Computed values

Q: What does HSE06 hybrid DFT give for the germanium–magnesium complex (Ge_Al–Mg_Al) in 2H-AlN (charge -1, spin 1/2, about C1 symmetry, nucleus: Al with 4 N at 1.84 to 1.90 Å, 3.22 Å from the atom with the most spin) (remark: this charge is never the stable one)?
A: The ²⁷Al quadrupolar coupling constant is -4.56 MHz, the η_EFG is 0.51, the Voronoi spin population of the atom is 0.015 electrons, the spin-up minus spin-down s occupation in the atom's PAW sphere is 0.002 electrons, the atomic p spin population ρp (PAW sphere) is 0.004 electrons and the d contribution to the site's PAW-sphere spin magnetisation is 0.002 electrons.

Task: estimate the r²SCAN on HSE06 geometries result for tantalum replacing aluminum (Ta_Al) in alpha-Al₂O₃ [R3̄c, #167] (charge 0, spin 1, about C3 symmetry, nucleus: Al with 6 O at 1.81 to 1.99 Å, 3.25 Å from the atom with the most spin, mean of 3 alike).
Answer: ²⁷Al quadrupolar coupling constant -3.44 MHz and Voronoi spin population of the atom 0.006 electrons